We ran rev-vdW-DF2 on GaAlSe2 [#187] (-3% biaxial strain in the (0001) plane, other dimensions held) and found that its onset of strong absorption (10 per μm) is 2.737 eV, its reflectance at 589 nm is 29.09 %, its refractive index at 589 nm is 3.340, its extinction coefficient at 589 nm is 0.077, its refractive index at 193 nm is 1.936 and its extinction coefficient at 193 nm is 2.565.
We ran TASK on NaAg3ZrSe2S2 [#35] and found that its onset of strong absorption (10 per μm) is 3.248 eV, its reflectance at 589 nm is 16.30 %, its refractive index at 589 nm is 2.354, its extinction coefficient at 589 nm is 0.000, its refractive index at 193 nm is 1.764 and its extinction coefficient at 193 nm is 1.050.
Measurements on unstrained AgGaSe2 (chalcopyrite, I-42d) find a refractive index of 2.8. When AgGaSe2 [#84] (on the lattice of AuGaSe2) is calculated with DFT-PBEsol, the onset of strong absorption (10 per μm) is 2.728 eV, the reflectance at 589 nm is 23.46 %, the refractive index at 589 nm is 2.879, the extinction coefficient at 589 nm is 0.000, the refractive index at 193 nm is 1.887 and the extinction coefficient at 193 nm is 2.070.
When SbN9 [#148] (at 2 GPa) is calculated with r2SCAN+D3(BJ), the onset of strong absorption (10 per μm) is 3.679 eV, the reflectance at 589 nm is 17.66 %, the refractive index at 589 nm is 2.450, the extinction coefficient at 589 nm is 0.000, the refractive index at 193 nm is 1.663 and the extinction coefficient at 193 nm is 2.056.
As measured, CuAlS2 (chalcopyrite, I-42d) has a refractive index of 2.4. When CuAlS2 [#160] is calculated with r2SCAN50, the onset of strong absorption (10 per μm) is 6.242 eV, the reflectance at 589 nm is 15.00 %, the refractive index at 589 nm is 2.264, the extinction coefficient at 589 nm is 0.000, the refractive index at 193 nm is 2.979 and the extinction coefficient at 193 nm is 0.173.
We ran DD-r2SCANH on CdGaSiN3 [#9] and found that its onset of strong absorption (10 per μm) is 4.718 eV, its reflectance at 589 nm is 13.94 %, its refractive index at 589 nm is 2.192, its extinction coefficient at 589 nm is 0.000, its refractive index at 193 nm is 2.606 and its extinction coefficient at 193 nm is 0.575.
Experimentally, MoO3 (Pnma) has a refractive index of 2.3. We ran r2SCAN+rVV10 on MoO3-II and found that its onset of strong absorption (10 per μm) is 3.402 eV, its reflectance at 589 nm is 20.49 %, its refractive index at 589 nm is 2.654, its extinction coefficient at 589 nm is 0.000, its refractive index at 193 nm is 1.565 and its extinction coefficient at 193 nm is 1.274.
When CuBSSe [#9] (+1.6% biaxial strain in the (100) plane, other dimensions held) is calculated with hybrid DFT (HSE06), the onset of strong absorption (10 per μm) is 3.820 eV, the reflectance at 589 nm is 21.73 %, the refractive index at 589 nm is 2.747, the extinction coefficient at 589 nm is 0.000, the refractive index at 193 nm is 2.267 and the extinction coefficient at 193 nm is 1.710.
When SiGeO4 [#82] is calculated with QSGW, the onset of strong absorption (10 per μm) is 10.69 eV, the reflectance at 589 nm is 3.133 %, the refractive index at 589 nm is 1.430, the extinction coefficient at 589 nm is 0.000, the refractive index at 193 nm is 1.490 and the extinction coefficient at 193 nm is 0.000.
We ran mBJ on CsIF6 [R-3m] and found that its onset of strong absorption (10 per μm) is 4.802 eV, its reflectance at 589 nm is 4.516 %, its refractive index at 589 nm is 1.540, its extinction coefficient at 589 nm is 0.000, its refractive index at 193 nm is 1.179 and its extinction coefficient at 193 nm is 0.000.
We ran mBJ on Ga4AlP5 [#119] (at 6 GPa) and found that its onset of strong absorption (10 per μm) is 3.823 eV, its reflectance at 589 nm is 24.84 %, its refractive index at 589 nm is 2.987, its extinction coefficient at 589 nm is 0.000 and its extinction coefficient at 193 nm is 3.001.
When MgZnBiSbN4 [#7] is calculated with DSH, the onset of strong absorption (10 per μm) is 2.471 eV, the reflectance at 589 nm is 26.92 %, the refractive index at 589 nm is 3.157, the extinction coefficient at 589 nm is 0.000, the refractive index at 193 nm is 2.190 and the extinction coefficient at 193 nm is 1.492.
Measurements on unstrained Al4CO4 (orthorhombic) find a refractive index of 1.985 (at 589 nm, least principal value). When Al4CO4 [#36] (+6.75% shear strain between [010] and [100]) is calculated with evGW0@r2SCAN, the onset of strong absorption (10 per μm) is 7.159 eV, the reflectance at 589 nm is 6.605 %, the refractive index at 589 nm is 1.692, the extinction coefficient at 589 nm is 0.000, the refractive index at 193 nm is 2.000 and the extinction coefficient at 193 nm is 0.017.
When Cs2TiF2I4 [#12] (on the lattice of Cs2TiF2Br4) is calculated with hybrid DFT (HSE06), the onset of strong absorption (10 per μm) is 1.824 eV, the reflectance at 589 nm is 13.45 %, the refractive index at 589 nm is 1.902, the extinction coefficient at 589 nm is 0.607, the refractive index at 193 nm is 2.014 and the extinction coefficient at 193 nm is 0.275.
As measured, AgAlS2 (chalcopyrite, I-42d) has a refractive index of 2.3. We ran DFT-PBEsol on AgAlS2 [R3m] and found that its onset of strong absorption (10 per μm) is 2.796 eV, its reflectance at 589 nm is 27.79 %, its refractive index at 589 nm is 3.226, its extinction coefficient at 589 nm is 0.092, its refractive index at 193 nm is 2.471 and its extinction coefficient at 193 nm is 2.007.
Experiment gives unstrained WSi2 (C11b, I4/mmm) a refractive index of 3.793 (single crystal, at 400 nm, in the basal plane, reflectivity and ellipsometry). We ran M06-2X on hexagonal WSi2 [P6222] (-1% uniaxial strain along [0001]) and found that its onset of strong absorption (10 per μm) is 3.648 eV, its reflectance at 589 nm is 37.20 %, its refractive index at 589 nm is 4.127, its extinction coefficient at 589 nm is 0.000, its refractive index at 193 nm is 3.976 and its extinction coefficient at 193 nm is 2.256.